Calculations on AgCu5 (Cmmm) with PBEsol yield an electronic density of states near the Fermi level (within about 0.2 eV) of 0.295 states/eV per atom.